A Ti atom (bonded to 5 N at 2.05 to 2.13 Å and 1 O at 2.14 Å; bonded to the added O; 2.1 Å into the electrode from the electrode's outer plane) at interstitial O (2.3 Å into the electrode from the electrode's outer plane) in a stack of m-HfO₂(010) with TiN(001) top and bottom electrodes was studied in r²SCAN ΔSCF (remark: atoms' shifts narrowly missed their lab check; one small model of the interface; the stack has a lower, rebuilt form; includes a wider rearrangement of the stack; atoms move off their sites), where its Ti 2p3/2 BE (vs. EF, calibrated to one measured line) equals 454.99 eV and its Ti 2p core-level shift relative to the mean binding energy inside the defect-free electrode equals -0.10 eV.